Computed values

Crystal	Symmetry	Method	Result
defect chalcopyrite ZnAl2Te4	-	DFT-HSE06	computed min. direct gap 2.57 eV; computed band gap with SOC 2.15 eV; computed smallest direct gap including spin–orbit coupling (SOC) 2.27 eV
La-Y-Ga compound LaY3Ga2	Pmc2_1	DFT-r2SCAN	resistivity × MFP, worst axis 70.1 ×10⁻¹⁶ Ω m²; current spin polarisation P 76 %
zirconium phosphide Zr3P	P4_2/n	DFT-r2SCAN	phosphorus electric field gradient (V_zz) -0.93 ×10²¹ V/m²; EFG asymmetry (P) 0.89
Cu2AlBS4	I-4	GW (G₀W₀@r2SCAN)	renormalisation factor Z at the valence-band maximum 0.73; QP weight at the CBM 0.80